At the DFT (r2SCAN) level, AlSiC2 (space group P-4m2) shows a cell volume per atom of 11.2 Å³/atom.
According to r2SCAN+rVV10, the LiBe2InTe4(112) surface (space group I-4, No. 82) has a surface energy per unit area of 0.62 J/m^2.
According to strained cells' stresses (r2SCAN), LuAgMgTe3 (space group R3m, No. 160) has a longitudinal elastic modulus (AMSET input) of 63 GPa.
At the r2SCAN+rVV10 level, Ag2HgSiTeS3 (space group Cm, No. 8) shows a calculated band gap E_g of 0.53 eV.
At the hybrid DFT (HSE06) level, ZnGaON (space group R3m, No. 160) shows an electron Fermi-surface complexity factor calculated with the HSE06 hybrid functional of 1, a HSE06 electron effective mass along the lightest direction of 0.21 mₑ, a largest principal electron effective mass (HSE06) of 0.23 mₑ, an assured Fermi surface complexity factor for electrons from HSE06 of 1, an assured DOS mass m_d* for electrons from HSE06 of 0.22 mₑ and a smallest vertical energy difference, up to 5 eV, between the electron band and the next band near the conduction band edge in HSE06 of 4.05 eV.
At the DFT (r2SCAN) level, the Rb2K4O(103) surface (space group I4/mmm, No. 139) shows a surface energy per unit area of 0.12 J/m^2.
At the r2SCAN+rVV10 level, CsIn3Sb2Te2 (space group I-4m2) shows a B_0 of 31 GPa.
At the r2SCAN+rVV10 level, Sc25Pt4Au21Sn21Sb4 (space group R3m, No. 160) shows a cell volume per atom of 22.1 Å³/atom.